Simulation summary

Compound & Symmetry & Functional & Volume [Å³/atom] \\
\hline
Zn2SSe & #156 & DFT (PBEsol) & 21 \\